Simulation summary

Crystal  Symmetry  Theory  Remark  Direct absorption onset at α = 1 μm⁻¹ [eV]  Calculated absorption onset energy minus bandgap [eV]  Direct absorption onset at α = 10 μm⁻¹ [eV]  Coefficient of direct absorption for 589 nm light [per μm]  Limiting efficiency of a 0.5-micrometre-thick solar cell based on the direct absorption spectrum [%]
KCaAl2F9  #20  r²SCAN shifted to the HSE06 gap  -  10.09  0.34  10.72  0.00  0.0
K2UBr6  #162  r²SCAN+rVV10 shifted to the HSE06 gap  -  4.72  1.62  4.84  0.00  0.4
K3H2I3  C2/m  r²SCAN+rVV10 shifted to the HSE06 gap  -  5.34  0.04  5.69  0.00  0.0
C9H5BrO2  #4  r²SCAN+rVV10 shifted to the HSE06 gap  -  4.05  0.07  4.08  0.00  0.0
CsGeBrF2  P21/m  r²SCAN+rVV10 shifted to the HSE06 gap  -  4.63  0.03  4.66  0.00  0.0
KTeO2F  #14  r²SCAN shifted to the HSE06 gap  -  5.03  0.01  5.13  0.00  0.0
SmBS3  #33  r²SCAN shifted to the HSE06 gap  4f levels left out  3.39  0.07  3.68  0.00  1.7
C13H10CdFNO5  #2  r²SCAN+rVV10 shifted to the HSE06 gap  -  4.48  0.15  4.93  0.00  0.0
C14H12Cl2N2  P21/c  r²SCAN+rVV10 shifted to the HSE06 gap  -  2.97  0.04  3.10  0.00  4.8
MgC2  P42/mnm  r²SCAN shifted to the HSE06 gap  -  4.02  0.25  5.73  0.00  0.0
KClO4  Pnma  r²SCAN shifted to the HSE06 gap  -  8.92  0.92  9.28  0.00  0.0
Cs2Ag2HfS4  #21  r²SCAN+rVV10 shifted to the HSE06 gap  -  3.77  0.61  4.05  0.00  0.4